Simulation summary

A nearest-neighbor N_Si–F_i pair in silicon (in the q = 0 charge state) was studied in r²SCAN (remark: such values missed their lab check; one k-point can split like atoms by about 0.3 eV; the frozen core may make Si's shifts 10 to 20% too large), where its initial-state Si 2p core-level binding energy shift relative to the pristine crystal for an atom 3.9 Å from the defect center (higher value of 2 inequivalent site types at that distance) equals -0.10 eV, its average change in silicon 2p binding energy from its perfect-crystal value for 3 atoms 4.0 Å from the defect center (initial-state approximation) equals -0.20 eV, its Si 2p binding energy shift relative to defect-free bulk in the initial-state approximation (single atom 4.1 Å from the defect centre) equals -0.19 eV and its Si 2p binding energy shift relative to defect-free bulk in the initial-state approximation (single atom 4.3 Å from the defect centre) equals 0.04 eV.

Ge on Si's site next to interstitial Na in α-quartz SiO2 (P3221) (charge +1) was studied in r²SCAN (remark: such values missed their lab check), where its Si 2p binding energy shift relative to defect-free bulk in the initial-state approximation (single atom 4.0 Å from the defect centre) equals 0.96 eV.